DFT results

When RbKPdP2 (space group Cmcm) is calculated with a learned potential, harmonic, on a structure that the potential relaxed and DFT didn't, the lowest zone-center optical phonon frequency (MLIP, imaginary shown as negative) is 60 1/cm, the highest Γ-point phonon frequency without LO-TO splitting (machine-learning potential) is 499 1/cm, the lowest phonon frequency at cell-doubling wavevectors from a machine-learning potential (negative if imaginary) is 41 1/cm, the wavenumber of the largest imaginary mode from a machine-learned force field (written as negative, 0 if absent) is 0 1/cm, the phonon ω_max (MLIP) is 500 1/cm and the average vibrational frequency calculated with a machine-learned force field is 162 1/cm. When BiAuTe (space group C2/c) is calculated with r2SCAN+rVV10, the volume is 28.4 Å3/atom. We ran r2SCAN, with independent particles on 4H-InN (space group P63mc) (gap: HSE06, wavelength: 212, period: 110, width: 33, height: 165) and found that its real part of the film's complex refractive index at 212 nm is 2.15 and its imaginary part of the film's refractive index at 212 nm is 1.08. We ran r2SCAN with the coupling to phonons on MoRu3B8 (space group Pmm2) (spin-orbit: if heavy) and found that its Sommerfeld constant from r2SCAN with any spin-orbit coupling correction included is 8.98 mJ/(mol K²). We ran r2SCAN with independent particles and HSE06's gap, at long wavelengths on LaMgZnNbN4 (space group Cc) and found that its independent-particle birefringence Δn in the long-wavelength limit is 0.061 and its n(0) (IPA) is 2.52. When ThNiSn (space group P63mc) is calculated with r2SCAN meta-GGA, the theoretical bandgap energy is 0.37 eV. When Cu(BF4)F (space group C2/c) is calculated with r2SCAN+U+rVV10, with HSE06's ε∞, the ω_max(Γ) with LO–TO splitting is 1174 1/cm and the combined spectral width of the hyperbolic regions is 300 1/cm. We ran Boltzmann equation in PET-MAD, on a structure that the potential relaxed and DFT didn't on NaVW2S6 (space group P63/mcm) (temperature: 300) and found that its κC/(κP + κC) at room temperature (phonon BTE, ML potential) is 1.07 %, its fraction of the scattering of heat-carrying phonons arising from four-phonon (4ph) processes at room temperature in a Boltzmann transport calculation with a machine learning interatomic potential (MLIP) is 5.2 %, its thermal-conductivity-weighted median phonon mean free path at room temperature from the BTE with a machine-learning interatomic potential is 50.6 nm, its lattice thermal conductivity κa at room temperature (Boltzmann transport, ML potential) is 12.63 W/mK, its lattice thermal conductivity κb at room temperature from BTE calculations with an ML potential is 12.63 W/mK and its c-axis lattice thermal conductivity at room temperature from the Boltzmann transport equation with a machine-learned potential is 0.63 W/mK. We ran vdW-DF-cx on Ga2Se3 (space group Cmc21) and found that its density is 5.12 g cm⁻³ and its E_compound − E_competing phases is 36 meV per atom. We ran r2SCAN meta-GGA on V7WO16 (space group Fmmm) and found that its volume is 10.0 Å3/atom. When Cu2Ti2GeO8 (space group C2/m) is calculated with r2SCAN+U, with HSE06's ε∞, the ε(0) is 19.3. When ScZrNbMoC4 (space group P3m1) is calculated with r2SCAN meta-GGA, the heat of formation is -0.62 eV/atom.